First-principles data

the asymmetric 48.2° grain boundary (5 -7 1)/(-1 -1 1) (Σ15) in bcc W was studied in r²SCAN (remark: not checked against measurements), where its γGB equals 2.8 J m⁻².
Within LDA, wurtzite AlN with Sc on 16.7% of the cation sites ((0001) film at 0% biaxial strain, one quasi-random Al40Sc8N48 cell, lowest unconstrained path found for polarization reversal in 48 formula units) (remark: not checked against measurements) is found to have a ferroelectric switching barrier of 77.9 meV per formula unit.
Within RPBE//r2SCAN+rVV10, the reaction Pb* + 2 F* → Pb vacancy + PbF2(g) at a top Pb atom (originally bonded to 7 F) on β-PbF2(111) (1.35 nm² cell) (remark: not checked against measurements; the vacancy's form may be peculiar to r2SCAN+rVV10) is found to have a ΔE_des of the etch product of 2.96 eV.
Within PBEsol on rescaled r2SCAN geometries, an extra N atom in amorphous TaN (in one cell, at the most stable site, with nearby atoms Ta 2.07, Ta 2.08, Ta 2.10, Ta 2.16, Ta 2.23 Å away, without zero-point energy) (remark: not checked against measurements; a learned potential made the glass) is found to have a solution energy Es per dissolved atom at the energetically preferred site, from N₂ gas of -2.09 eV.
Within RPBE on r2SCAN geometries, Ru diffusing by the vacancy mechanism in Rh (Fm-3m, No. 225) (substitutional on the Rh site, paired with V_Rh) (remark: not checked against measurements) is found to have a barrier to long-range 3D migration of 2.01 eV, an energy of the highest solute–vacancy exchange transition state above the lowest-energy solute–vacancy pair of 2.01 eV and a binding energy of the solute–vacancy pair (positive values mean binding) of 0.00 eV.
Si-site Cl (Cl_{Si}) in Ti₅Si₃ (P6₃/mcm, No. 193) was studied in r²SCAN, where its defect relaxation volume (192-site supercell) equals -1.7 Å3, its separation between the defect atom and its nearest Ti neighbour equals 2.50 Å and its distance of the Cl defect atom from the centre of its site equals 0.13 Å.
The reaction O-[C8H11O2Si]* + Hf(NMe2)4 → O-Hf(NMe2)3* + [C8H11O2Si]NMe2* (Hf(NMe2)4 = tetrakis(dimethylamido)hafnium) at a full inhibitor layer of trimethoxy(phenyl)silane (bound by SiPh(OMe)3 + H* → SiC8H11O2* + CH4O; 2.5 per nm²), less one molecule per cell, on amorphous HfO2 with 6.7 OH per nm² (1.19 nm² cell) was studied in HSE06-D3(BJ)//r2SCAN+rVV10 (remark: not checked against measurements; one patch of a glass that a learned potential made; the reference layer relaxed to a lower form), where its reaction energy with the products still adsorbed, referenced to the separated reactants equals 0.17 eV.
Within ωB97X-D3(BJ), gaseous RuOBr3⁻ (singlet, anion of: tribromooxoruthenium) is found to have a Hirshfeld charge q(Ru) of 0.39 e, a Hirshfeld charge q(O) of -0.33 e and a q_Hirshfeld per Br atom of -0.35 e.
The reaction HCl(g) → HCl(surface, split or whole) on initially bare bixbyite In2O3(111), after adsorbing 6.8 HCl per nm² (1.78 nm² cell) was studied in r2SCAN+rVV10 (remark: not checked against measurements; a rebuilt layer, which a real surface needn't reach), where its coverage-averaged reaction energy, 0 → this coverage equals -1.63 eV and its average ΔE of reaction over the coverage range from 5.1 per nm² to the present coverage equals -0.98 eV.
N-site H (H_{N}) in w-InN (charge state +2, free-carrier scattering neglected, directionally averaged) was studied in PBEsol (partly with r2SCAN force constants) + T-matrix and Boltzmann transport (remark: the same calculation in r2SCAN missed its lab check on dopants that give free carriers; the defect's scattering is probably a little low; the host's gap nearly or wholly closes in this functional; rough, as an atom is too loosely held to be harmonic), where its lattice contribution to the thermal conductivity at 300 K with 1 × 10¹⁷ defects per cm³ equals 111 W/(m K), its lattice component of the thermal conductivity at 300 K with 1 × 10¹⁸ defects per cm³ equals 107 W/(m K), its lattice thermal conductivity at 300 K for a defect concentration of 1 × 10¹⁹ cm⁻³ equals 82.3 W/(m K), its lattice thermal conductivity at 300 K for a defect concentration of 1 × 10²⁰ cm⁻³ equals 38.8 W/(m K) and its phonon thermal conductivity at 300 K and a defect density of 1 × 10²¹ cm⁻³ equals 13.7 W/(m K).
Within PBEsol, the band of the Mo-Si stretch of Si bonded to two Ge, Mo and Si (mixed with the motion of the slab's own bonds; one mode per cell) at the reacting site after the step Si-H* + MoO2Cl2 → Si-MoO2Cl* + HCl on H-terminated Si₀.₅Ge₀.₅(100)-(2×1) (one H per dimer atom) (in-plane cell area of 1.2 nm²) (remark: not checked against measurements; one random arrangement of the alloy; the product may have lower forms; less sure, as it couples to atoms that were held; rough, from few k-points) is found to have an IIR per cell (in-plane, x + y) of 13 km/mol.
Tricarbonyl(trimethylenemethane)ruthenium adsorbed on a full inhibitor layer of 1,2,4-triazole (bound by triazole + OH* → C2H2N3* + H2O; 3.4 per nm²) on amorphous SiO₂ surface bearing 4.1 OH groups per nm² (A = 1.45 nm² per cell) was studied in transition-state theory on rev-vdW-DF2//r2SCAN+rVV10 (remark: not checked against measurements; one patch of a glass that a learned potential made; the slab has a lower form; with estimated vibrations), where its log10 of the rate constant for non-dissociative desorption in s⁻¹ at 150 °C equals 12.8.